DFT results

Task: estimate the r2SCAN meta-GGA result for Pt₂Ni₂Ru₃Rh in I4mm.
Answer: volume 13.3 Å³/atom

Task: estimate the r2SCAN meta-GGA result for Hf₂TiRu in P4/mmm.
Answer: formation energy -0.38 eV/atom

Q: What does rev-vdW-DF2 give for trigonal Ge₂Bi₂Te₅ ((0001) plane strained biaxially by -2.4%, remaining dimensions unchanged) (remark: doubtful: the gap is so narrow that the bands may be inverted)?
A: The hole mass (harmonic mean over directions) is 0.056 m_e.

Task: estimate the WC result for CsCl-type CoSi in Pm-3m (+1.6% uniaxial strain along [001]).
Answer: net magnetic moment 0.25 μB/atom

Q: What does HSE06 hybrid DFT give for TaMoIrRh in Pmmm?
A: The density of states within about 0.2 eV of the Fermi level is 0.615 states/eV per atom, the shear modulus (Hill average) is 134.9 GPa, the Young's modulus (Hill average) is 352.4 GPa, the Poisson's ratio (Hill average) is 0.306, the longitudinal speed of sound in a polycrystal is 5.520 km/s and the transverse speed of sound in a polycrystal is 2.916 km/s.

Q: What does r2SCAN meta-GGA give for InCuS in R3̄m?
A: The lattice constant a is 6.121 Å, the lattice constant c is 24.86 Å, the density is 5.197 g/cm³ and the mean distance to the nearest neighbour is 2.341 Å.

Task: estimate the r2SCAN meta-GGA result for Hf₃NbO₈ in Cmmm (ε_[010] = +1.5%, uniaxial).
Answer: computed band gap 0.00 eV

Q: What does DFT (PBEsol) give for Ru₂Ir₉Co in P4/mmm ((001) plane strained biaxially by +2.4%, remaining dimensions unchanged) (remark: doubtful)?
A: The largest spin moment on one atom is 0.890 μB.

Q: What does CHGNet 0.3.0 (machine-learned potential) give for Pb2NiWO6 in C2/m?
A: The bulk modulus is 135 GPa.

Q: What does r2SCAN meta-GGA give for NaScTe₂ in P6₃/mmc?
A: The volume is 29.5 Å³/atom.

Q: What does MACE-MPA-0 (machine-learned potential) give for FeAl in R3̄m (remark: not the ground state)?
A: The energy relative to the Pnma structure is 99.92 meV/atom.

Task: estimate the PET-MAD-S 1.6 (machine-learned potential) result for BaAgPb6 in P4/mmm.
Answer: formation energy -0.19 eV/atom